In2GeTe in No. 122, substitutional Sn impurity at the Ge site, 1-in-8 replacement by MS-PBEl → computed energy gap between occupied and unoccupied states 0.000 eV
Pt2BiTe3 in No. 164, neutral Te antisite on the Bi site, supercell of 36 atoms by PBEsol → density of states N(E) averaged over approximately EF ± 0.4 eV 0.407 states/eV per atom
RuCo2NiAl4 in No. 123, neutral interstitial N atom, 32-atom supercell, referenced to the pure elements by PBEsol → E_f 1.17 eV
W2CrSe4Te2 in No. 156, neutral Te antisite on the W site (site 2 of 2), 36-atom supercell, referenced to the pure elements by SCAN (remark: doubtful: it includes the strain energy of another functional's geometry) → E_f 4.18 eV
MgAu5Cu4(101) surface in No. 123, slab thickness = 12.4 Å by r2SCAN → average nearest-neighbor distance 2.632 Å, film thickness (nucleus to nucleus) 11.61 Å, minimum distance between any two atoms 2.541 Å
Ruddlesden–Popper Sr3Ti2O7, substitutional Ag impurity at the Sr site (12-fold site), 1-in-6 replacement by PBEsol → net magnetic moment of the simulation cell (spin only) 0.936 μB, maximum atom-resolved spin moment 0.172 μB
Ti5Te4 in No. 87, substitutional Pt impurity at the Ti site (12-fold site), 1-in-15 replacement by r2SCAN → density of states N(E) averaged over approximately EF ± 0.4 eV 0.829 states/eV per atom
InSbSSe2 in No. 156 by HLE17 → hole eff. mass (directional harmonic avg.) 0.662 mₑ
Sr2Pt4AlSi3 in No. 115 by r2SCAN → density of states N(E) averaged over approximately EF ± 0.4 eV 0.501 states/eV per atom
Ru2CoNi(11-20) surface in No. 166, slab thickness = 5.2 Å by r2SCAN (remark: doubtful) → surface energy per unit area 2.66 J/m²
Li6CuB4O10 in P1, neutral O vacancy (site 8 of 10), 42-atom cell, from the pure elements by SevenNet-0+D3(BJ) (machine-learned potential) → E_f 5.55 eV
Ba2SrAu6(10-10) surface in No. 191, slab thickness = 21.4 Å by r2SCAN+SOC (remark: doubtful: it includes the strain energy of another functional's geometry) → surface energy per unit area 0.75 J/m²